DFT results

Task: estimate the r²SCAN+rVV10 result for Pt(001) on Sr-ended SrHfO3(101) (orthorhombic perovskite structure) (remark: this method failed a lab check: a work of adhesion's change between two substrates).
Answer: ideal work of separation 1.58 J/m2, adhesion work (no more than twice the surface energy of the metal) 1.58 J/m2 and equilibrium contact angle 112 °

Task: estimate the r²SCAN+rVV10 result for a film of Mo(110) on La₂SiO₅(100) (remark: this method failed a lab check: a work of adhesion's change between two substrates).
Answer: ideal work of separation 1.37 J/m2, adhesion work (no more than twice the surface energy of the metal) 1.37 J/m2 and equilibrium contact angle 126 °

Q: What does r²SCAN+rVV10 give for Al(100) grown on ZnCl₂(110) (remark: this method failed a lab check: work of separation)?
A: The ideal work of separation is 0.386 J/m2.

Task: estimate the r²SCAN+rVV10 result for BeO(10-10) grown on CuCrO₂(1-102), fit 4.
Answer: ideal work of separation 0.802 J/m2, shortest distance across the interface 1.68 Å and interface dipole 0.0594 eV